Calculated properties

Crystal & System & Theory & Remark & Arrhenius activation energy of molecular desorption (250 °C) [eV] & Log10 of the rate constant of molecular desorption in s⁻¹ (150 °C) & Log10 of the rate constant of molecular desorption in s⁻¹ (250 °C) & Log10 of the rate constant of molecular desorption in s⁻¹ (350 °C) & Log10 of the rate constant of molecular desorption in s⁻¹ (450 °C) \\
\hline
amorphous SiO2 with 4.1 OH per nm² & H2 adsorbed on a full inhibitor layer of acetic acid (bound by AcOH + OH* → C2H3O2* + H2O; 3.4 per nm²), 1.45 nm² cell & transition-state theory on HSE06-D3(BJ)//r²SCAN+rVV10 & r2SCAN+rVV10 missed its lab check on layers' densities and losses; one patch of a glass that a learned potential made; the slab has a lower form & 0.03 & 12.5 & 12.6 & 12.6 & 12.6 \\